With PBEsol on HSE06 geometries, we obtain for the aluminum interstitial in Si (charge +2, spin 1/2, about Td symmetry, nucleus: Si with 4 Si at 2.35 to 2.36 Å, 4.54 Å from the atom with the most spin, mean of 12 alike) (remark: another electronic state than HSE06's; not a gapped ground state in this method; the isotropic part lacks core polarization) an isotropic ²⁹Si hyperfine coupling a of 0.10 MHz and an axial ²⁹Si hyperfine coupling b (A∥ = a + 2b) of 0.07 MHz.
With HSE06, we obtain for substitutional magnesium on the silicon site in 4H-SiC [#186] (4H polytype, charge +1, spin 3/2, on the quasi-cubic site of Si, about C3v symmetry, nucleus: Si with 4 C at 1.88 to 1.89 Å, 2.93 Å from the atom with the most spin) (remark: the isotropic part lacks core polarization) an isotropic ²⁹Si hyperfine coupling a of -2.88 MHz and an axial ²⁹Si hyperfine coupling b (A∥ = a + 2b) of -0.20 MHz.